DFT results

HSEsol+SOC gives Pb3O4 [Pbam] (under uniaxial strain of +0.5% in the [100] direction) a calculated electronic band gap of 1.94 eV. In experiments on Pb3O4 (P42/mbc), the band gap is 2.1 eV (n-type).
optPBE-vdW gives Rh5Ni2 [I4/mmm] (at 2 GPa) a net magnetic moment μ of 0.00 μ_B/atom.
HSE06 gives CuKRbP [P2_1/m] a calculated electronic band gap of 1.93 eV.
PBEsol+SOC predicts that InNd2NO3 [I4mm] has a net magnetic moment μ of 0.84 μ_B/atom.
PET-OMat-S (machine-learned potential) predicts that RhPt3Nb4 [Pmmm] has a V/N of 16.4 Å³/atom.
HSE12 gives ScO2 [C2/m] ((001) in-plane biaxial strain of -1.2%) a V/N of 10.3 Å³/atom.
PET-OMAD-S (machine-learned potential) gives AlCdPS [R3m] a polycrystalline shear modulus in the Voigt-Reuss-Hill approximation of 29.60 GPa, a Young's modulus E in the Hill approximation of 78.02 GPa, an elastic stiffness coefficient c11 of 113.1 GPa, an elastic stiffness coefficient c12 of 48.76 GPa, an elastic stiffness coefficient c13 of 46.10 GPa and an elastic stiffness coefficient c33 of 137.4 GPa.
rSCAN predicts that KFr3Br4 [Cmmm] (under uniaxial strain of +3% in the [010] direction) (remark: doubtful) has a directionally averaged hole effective mass (harmonic mean) of 1.438 m₀.
HSE06+BSE predicts that Ta4Li3KO12 [Im-3] has an Eb^exc of the direct-exciton ground state of 0.437 eV and a refractive index n at 589 nm with electron-hole interaction of 2.417.
LDA predicts that rutile VO2 [P4_2/mnm] (under uniaxial strain of -2.25% in the [110] direction) has a net magnetic moment μ of 0.32 μ_B/atom.
HSE06 predicts that Hg3Cd4S6Se [R3m] has a calculated electronic band gap of 0.67 eV.
HSE06 predicts that HfN [P63/mmc] (-2.25% uniaxial strain along [0001]) (remark: doubtful) has an average vF of 8.405 10⁵ m/s.
r2SCAN gives ReB3 [R-3m] a unit-cell edge length a of 5.176 Å, a lattice parameter c of 9.414 Å, a volumetric mass density of 9.974 g/cc, an average nearest-neighbor distance of 1.834 Å, a shortest B–X distance (X in the first shell) of 1.701 Å and a largest B–ligand distance in the first coordination shell of 1.773 Å.
rVV10 predicts that W2NbSe4Te2 [P3m1] has a formation energy from the elements of -0.36 eV/atom.
PBEsol gives Sc2Au2Cd3 [R-3m] (-3.6% biaxial strain in the (0001) plane, other dimensions held) a density of states within about 0.2 eV of the Fermi energy of 0.387 states/eV per atom, a strain energy Es of 43.22 meV atom⁻¹ and a mean in-plane stress (negative in compression) of -10.33 GPa.
PBEsol predicts that AlVTi5C3 [R3m] (uniaxial ε_[0001] = +1%, ε⊥ = 0) has an average nearest-neighbor distance of 2.239 Å, a shortest Ti–X distance (X in the first shell) of 2.048 Å and a largest Ti–ligand distance in the first coordination shell of 2.170 Å.